formula; space group; system; theory; remark; result
alpha-gallium sesquioxide; R-3c; Al_Ga, neutral, 1e20 defects/cm³, averaged over directions; HSE06 (partly with r²SCAN force constants) + T-matrix and Boltzmann transport; the same calculation in r2SCAN missed its lab check; "lattice thermal conductivity at 300 K with defect scattering from the mass difference only 14.4 W/(m K); lattice thermal conductivity κL at 300 K including only the force-constant perturbation of the defect 14.6 W/(m K)"
4H-SiC; P63mc; Au on Si's site, 4H polytype, hexagonal (h) Si site, neutral, 3 unpaired electrons, averaged over directions; HSE06 (partly with r²SCAN force constants) + T-matrix and Boltzmann transport; "the same calculation in r2SCAN missed its lab check; leaves out scattering by the defect's spin or reorientation; from a small supercell, whose images affect the defect strongly"; "lattice thermal conductivity (LTC) with 1 × 10^17 defects/cm^3 at T = 300 K 467 W/(m K); lattice thermal conductivity κL (300 K, 1e18 defects/cm³) 440 W/(m K); 300 K lattice thermal conductivity at a defect density of 1E19 cm-3 331 W/(m K); lattice thermal conductivity at 300 K for a defect concentration of 1 × 10²⁰ cm⁻³ 142 W/(m K)"
cubic diindium trioxide; -; Pt_In, S6-symmetric In site, charge +1, no free-carrier scattering; PBEsol (partly with r²SCAN force constants) + T-matrix and Boltzmann transport; "the same calculation in r2SCAN missed its lab check on dopants that give free carriers; the defect's scattering is probably a little low"; "lattice thermal conductivity (LTC) with 1 × 10^17 defects/cm^3 at T = 300 K 12.8 W/(m K); lattice thermal conductivity κL (300 K, 1e18 defects/cm³) 12.8 W/(m K); 300 K lattice thermal conductivity at a defect density of 1E19 cm-3 12.7 W/(m K); lattice thermal conductivity at 300 K for a defect concentration of 1 × 10²⁰ cm⁻³ 12.0 W/(m K); 300 K lattice thermal conductivity at a defect density of 1E21 cm-3 8.55 W/(m K)"
ZB indium monophosphide; -; C_In, charge +1, no free-carrier scattering; HSE06 (partly with r²SCAN force constants) + T-matrix and Boltzmann transport; "the same calculation in r2SCAN missed its lab check on dopants that give free carriers; the defect's scattering is probably a little low"; "lattice thermal conductivity (LTC) with 1 × 10^17 defects/cm^3 at T = 300 K 71.5 W/(m K); lattice thermal conductivity κL (300 K, 1e18 defects/cm³) 69.3 W/(m K); 300 K lattice thermal conductivity at a defect density of 1E19 cm-3 56.0 W/(m K); lattice thermal conductivity at 300 K for a defect concentration of 1 × 10²⁰ cm⁻³ 27.4 W/(m K); 300 K lattice thermal conductivity at a defect density of 1E21 cm-3 11.0 W/(m K)"
IGZO; R3m; As_Zn, ordered model, charge +1, no free-carrier scattering, 1e20 defects/cm³, averaged over directions; HSE06 (partly with r²SCAN force constants) + T-matrix and Boltzmann transport; "the same calculation in r2SCAN missed its lab check on dopants that give free carriers; the real, disordered material conducts heat much less well"; lattice thermal conductivity at 300 K with defect scattering from the mass difference only 25.3 W/(m K)
zinc-blende gallium monophosphide; F-43m; W_Ga, charge -1, no free-carrier scattering; HSE06 (partly with r²SCAN force constants) + T-matrix and Boltzmann transport; "the same calculation in r2SCAN missed its lab check on dopants that give free carriers; the defect's scattering is probably a little low; from a small supercell, whose images affect the defect strongly"; "lattice thermal conductivity (LTC) with 1 × 10^17 defects/cm^3 at T = 300 K 113 W/(m K); lattice thermal conductivity κL (300 K, 1e18 defects/cm³) 109 W/(m K); 300 K lattice thermal conductivity at a defect density of 1E19 cm-3 84.8 W/(m K); lattice thermal conductivity at 300 K for a defect concentration of 1 × 10²⁰ cm⁻³ 42.9 W/(m K); 300 K lattice thermal conductivity at a defect density of 1E21 cm-3 16.4 W/(m K)"
α-aluminum(III) oxide; -; Au_Al, charge -2, Au relaxed off the site, no free-carrier scattering, averaged over directions; r²SCAN + T-matrix and Boltzmann transport; "this method missed its lab check on dopants that give free carriers; the defect's scattering is probably a little low"; "lattice thermal conductivity (LTC) with 1 × 10^17 defects/cm^3 at T = 300 K 39.4 W/(m K); lattice thermal conductivity κL (300 K, 1e18 defects/cm³) 38.9 W/(m K); 300 K lattice thermal conductivity at a defect density of 1E19 cm-3 35.8 W/(m K); lattice thermal conductivity at 300 K for a defect concentration of 1 × 10²⁰ cm⁻³ 24.4 W/(m K); 300 K lattice thermal conductivity at a defect density of 1E21 cm-3 8.65 W/(m K)"
monoclinic hafnium(IV) oxide; -; Si_Hf, neutral, Si relaxed off the site, 1e20 defects/cm³, averaged over directions; PBEsol (partly with r²SCAN force constants) + T-matrix and Boltzmann transport; "the same calculation in r2SCAN missed its lab check; the host's anharmonic force constants fit less well than usual; rough, as an atom is too loosely held to be harmonic"; "lattice thermal conductivity (T = 300 K, boundary mean free path Λb = 20 nm) 4.26 W/(m K); lattice thermal conductivity (T = 300 K, boundary mean free path Λb = 100 nm) 5.77 W/(m K); lattice thermal conductivity (T = 300 K, boundary mean free path Λb = 1000 nm) 6.83 W/(m K)"
wurtzite gallium mononitride; -; As_Ga, charge +2, no free-carrier scattering, averaged over directions; r²SCAN + T-matrix and Boltzmann transport; "this method missed its lab check on dopants that give free carriers; the defect's scattering is probably a little low"; "lattice thermal conductivity (LTC) with 1 × 10^17 defects/cm^3 at T = 300 K 240 W/(m K); lattice thermal conductivity κL (300 K, 1e18 defects/cm³) 239 W/(m K); 300 K lattice thermal conductivity at a defect density of 1E19 cm-3 229 W/(m K); lattice thermal conductivity at 300 K for a defect concentration of 1 × 10²⁰ cm⁻³ 177 W/(m K); 300 K lattice thermal conductivity at a defect density of 1E21 cm-3 101 W/(m K)"
wurtzite AlN; P63mc; H on N's site, neutral, H relaxed off the site, like an interstitial beside a vacancy, 1e20 defects/cm³, averaged over directions; HSE06 (partly with r²SCAN force constants) + T-matrix and Boltzmann transport; the same calculation in r2SCAN missed its lab check; "lattice thermal conductivity at 300 K with defect scattering from the mass difference only 321 W/(m K); lattice thermal conductivity κL at 300 K including only the force-constant perturbation of the defect 132 W/(m K)"
β-trisilicon tetranitride; P6₃/m; In_Si, charge -1, no free-carrier scattering, 1e20 defects/cm³, averaged over directions; PBEsol (partly with r²SCAN force constants) + T-matrix and Boltzmann transport; "the same calculation in r2SCAN missed its lab check on dopants that give free carriers; may not be converged in the phonon mesh; this method makes the pure crystal's conductivity far too high"; lattice thermal conductivity at 300 K with defect scattering from the mass difference only 74.5 W/(m K)
C; Fd-3m; Sc on C's site, charge +1, no free-carrier scattering; HSE06 (partly with r²SCAN force constants) + T-matrix and Boltzmann transport; "the same calculation in r2SCAN missed its lab check on dopants that give free carriers; rough, as it's largely extrapolated to long waves; rough, as its electronic state depends on the k-points"; 300 K lattice thermal conductivity at a defect density of 1E21 cm-3 164 W/(m K)
diamond cubic elemental silicon; -; Hᵢ, charge -1, no free-carrier scattering, 1e20 defects/cm³; r²SCAN + T-matrix and Boltzmann transport; this method missed its lab check on dopants that give free carriers; "lattice thermal conductivity (T = 300 K, boundary mean free path Λb = 20 nm) 15.2 W/(m K); lattice thermal conductivity (T = 300 K, boundary mean free path Λb = 100 nm) 33.5 W/(m K); lattice thermal conductivity (T = 300 K, boundary mean free path Λb = 1000 nm) 63.9 W/(m K)"
zinc-blende boron monophosphide; F-43m; Asᵢ, charge -1, no free-carrier scattering, 1e20 defects/cm³; r²SCAN + T-matrix and Boltzmann transport; this method missed its lab check on dopants that give free carriers; "lattice thermal conductivity (T = 300 K, boundary mean free path Λb = 20 nm) 24.0 W/(m K); lattice thermal conductivity (T = 300 K, boundary mean free path Λb = 100 nm) 46.8 W/(m K); lattice thermal conductivity (T = 300 K, boundary mean free path Λb = 1000 nm) 70.8 W/(m K)"
zinc-blende boron monoarsenide; -; Y_B, neutral, Y relaxed off the site, like an interstitial beside a vacancy; HSE06 (partly with r²SCAN force constants) + T-matrix and Boltzmann transport; "the same calculation in r2SCAN missed its lab check; from a small supercell, whose images affect the defect strongly"; "lattice thermal conductivity (LTC) with 1 × 10^17 defects/cm^3 at T = 300 K 1560 W/(m K); lattice thermal conductivity κL (300 K, 1e18 defects/cm³) 1160 W/(m K); 300 K lattice thermal conductivity at a defect density of 1E19 cm-3 389 W/(m K); lattice thermal conductivity at 300 K for a defect concentration of 1 × 10²⁰ cm⁻³ 97.9 W/(m K)"
zinc-blende AlAs; F-43m; P on Al's site, neutral; r²SCAN + T-matrix and Boltzmann transport; this method missed its lab check; "lattice thermal conductivity (LTC) with 1 × 10^17 defects/cm^3 at T = 300 K 99.5 W/(m K); lattice thermal conductivity κL (300 K, 1e18 defects/cm³) 92.4 W/(m K); 300 K lattice thermal conductivity at a defect density of 1E19 cm-3 65.0 W/(m K); lattice thermal conductivity at 300 K for a defect concentration of 1 × 10²⁰ cm⁻³ 26.4 W/(m K); 300 K lattice thermal conductivity at a defect density of 1E21 cm-3 7.71 W/(m K)"